According to LAK on r2SCAN geometries, an O atom (bonded to 2 Ga and 1 Zn; 3.93 Å from the defect) at interstitial H (charge -1; as H on metal; nearest metals Zn at 1.6 Å, Ga at 1.8 Å, Ga at 2.9 Å, Zn at 3.1 Å and Zn at 3.2 Å) in gallium zinc oxide (amorphous, 2 Ga per 1 Zn) (remark: such values missed their lab check; a learned potential made the glass; usually not the lowest form at this charge) has a ¹⁷O quadrupolar coupling constant C_Q of 5.27 MHz.

At the PBEsol level, Mn replacing Si at the NiSi2(111)/TiN(111) coincidence interface (Si-terminated NiSi2, Ti-terminated TiN) (areal solute density 1/0.88 nm⁻², commensurate 7:12 surface cells, θ = 10.9°, ε(TiN) = -2.8%, -2.8%) (remark: the same calculation in r2SCAN missed its lab check; an idealized interface, with no sites tried inside the TiN; the conductor would break within itself first) shows a Rice-Wang strengthening energy per solute atom (positive = strengthening, negative = embrittling), solute remaining on the NiSi2 surface of 0.52 eV.

According to BEEF-vdW on rescaled rev-vdW-DF2 geometries, a layer of atomic N on the Si-terminated tetragonal WSi2(112) surface (9.7 × 10¹⁴ N atoms/cm²) (remark: the same calculation in rev-vdW-DF2 missed its lab check on pure metals; the layer reconstructs the surface, and other reconstructions may be lower; metastable, as a structure with one of the layer's atoms under the surface lies lower) has a layer adsorption energy per N atom, referenced to NH3(g) minus 3/2 H2(g), exothermic negative of 0.16 eV.

According to r2SCAN+rVV10, a shorted capacitor of wurtzite Al0.67Sc0.33N (0001) between Ti-ended TiN(111) electrodes (8 cation planes thick, ordered alloy with zigzag chains of the rarer cation, rock-salt TiN strained to fit the film, abrupt single-domain model, with Pt in place of the metal of the electrode's first plane at its top interface, polarized away from the top interface) (remark: not checked against measurements; the electrode is strained by up to 5.6%; an electrode reconstructed) has an out-of-plane zero-field polarization of the structure at the film center, relative to the layered hexagonal phase of 106.9 μC/cm², an electric displacement field at the center of the film of 107.0 μC/cm² and an out-of-plane strain εzz in the middle of the film (vs. bulk at the same in-plane lattice constants) of 0.1 %.

According to PBE0-D3(BJ)//ωB97X-D3(BJ), the vapor-phase reaction of NiCl2(TMEDA) with SiH(CH3)3 to form NiHCl(TMEDA) and SiCl(CH3)3 (tmeda: tetramethylethylenediamine) (remark: not checked against measurements; a ground state's spin is unsure) has an enthalpy of reaction at 298 K of 54.6 kJ mol⁻¹.

At the HSE06 on r2SCAN geometries level, an O atom (bonded to 2 In and 1 Ga; 3.75 Å from the defect) at an O vacancy (charge +2; the missing O was bonded to 3 In; nearest metals In at 2.0 Å, In at 2.3 Å, In at 2.4 Å, Ga at 3.1 Å and Ga at 3.4 Å) in amorphous 3:2:1 indium-gallium-zinc oxide (remark: such values missed their lab check; a learned potential made the glass) shows a ¹⁷O quadrupolar coupling constant C_Q of 5.43 MHz.

According to ωB97X-D3(BJ), the gas-phase ligand exchange NiCp(NO) + Al(CH3)3 → Ni(CH3)(NO) + Al(CH3)2Cp (remark: spin-contaminated) has an entropy change at 298 K and 1 bar from the separated reactants to the singlet activated complex of step 1 of 2 of -166.3 J/(mol K) and a ZPE contribution to ΔH‡ referenced to infinitely separated reactants (singlet channel, step 1 of 2) of 2.7 kJ mol⁻¹.

According to harmonic transition-state theory on rev-vdW-DF2, the reaction Ni(Me-amd)2* → Ni(Me-amd)* + Me-amd* on Al/Ni-terminated NiAl(110) precovered with 4.9 CN per nm² (1.64 nm² cell, Me-amd: N,N'-dimethylacetamidinate) (remark: this method missed its lab check on clean surfaces' barriers; the saddle has no imaginary mode on a rigid slab; the barrier may be too low, as DFT didn't follow the whole path) has a log10(kf/s⁻¹) at 200 °C of 5.8, a log10(kf/s⁻¹) at 300 °C of 7.1, a log10(kf/s⁻¹) at 400 °C of 8.0 and a log10 of the probability of reaction per impinging gas molecule at 300 °C, provided the layer does not block it of 0.0.